{"compound": "PtMgBaGe₂", "space_group": "#119", "method": "r2SCAN", "average Ba Bader charge [e]": 1.24, "average Mg Bader charge [e]": 1.56, "average Pt Bader charge [e]": -1.19, "average Ge Bader charge [e]": -0.80}
{"compound": "PdGeTe₄", "space_group": "#36", "method": "r2SCAN+rVV10", "average Pd Bader charge [e]": -0.22, "average Ge Bader charge [e]": 0.43, "average Te Bader charge [e]": -0.05}
{"compound": "PuHgTlCl₆", "space_group": "#163", "method": "r2SCAN+U", "average Tl Bader charge [e]": 0.81, "average Hg Bader charge [e]": 0.97, "average Pu Bader charge [e]": 2.08, "average Cl Bader charge [e]": -0.64}
{"compound": "Mn5SnO8", "space_group": "P1", "method": "r2SCAN+U", "average Mn Bader charge [e]": 1.64, "average Sn Bader charge [e]": 2.37, "average O Bader charge [e]": -1.32}